{"formula": "HfSc2MnS6", "sg": "R3, rhombohedral", "xc": "r²SCAN", "rms displacement along one axis at 298 K (Mn) [Å]": 0.108, "rms displacement along one axis at 298 K (Sc) [Å]": 0.090, "rms displacement along one axis at 298 K (Hf) [Å]": 0.084, "rms displacement along one axis at 298 K (S) [Å]": 0.091}